Task: estimate the sX-LDA result for a 2D sheet of Pt1 S6 Sn2 (R3̄, rhombohedral) (2 layers).
Answer: ionization energy 7.26 eV

Task: estimate the DFT-LDA result for a S atom occupying a Cl lattice site (S_Cl) (site 1 of 2) in Cd1 Cl6 Na2 Sn1 (R3, rhombohedral) (1 in 24) (remark: doubtful: it includes the strain energy of another functional's geometry).
Answer: substitution energy E_sub 2.47 eV

Q: What does GGA-PBEsol give for a Ru atom occupying a Ti lattice site (Ru_Ti) in NiAs-type TiS (1 in 18)?
A: The substitution energy E_sub is 2.90 eV.

Q: What does r2SCAN+D3(BJ) give for an Ag atom occupying a Pd lattice site (Ag_Pd) in Pd1 Si1 Ti1 (Pnma, orthorhombic) (1 in 8)?
A: The substitution energy E_sub is 1.89 eV.

Task: estimate the GGA-PBEsol result for a neutral Cr monovacancy (V_Cr) in Cr2 O4 Ti1 (Fddd, orthorhombic) (28-atom cell) (remark: doubtful: the moment doesn't fit the electron count, so bands are partly filled on this k-mesh).
Answer: total magnetic moment per cell 3.02 μ_B and maximum atom-resolved spin moment 2.767 μ_B

Task: estimate the GGA-PBEsol result for Br2 I1 K1 (R3̄m, rhombohedral).
Answer: lowest q = 0 optical phonon frequency ν_opt (minus sign if imaginary) 52.74 cm^-1

Task: estimate the r²SCAN result for Al4 Ir1 Ni2 Pt1 (C2/m, monoclinic).
Answer: ρ 9.796 g/cm3, average nearest-neighbor distance 2.525 Å and average distance from Ir to its 8 nearest neighbors 2.556 Å

Q: What does HSE give for a neutral S vacancy in Mg2Zn3SSe4 (R3m) (40-atom cell, from the pure elements) (remark: doubtful: it includes the strain energy of another functional's geometry)?
A: The energy of formation is 3.72 eV.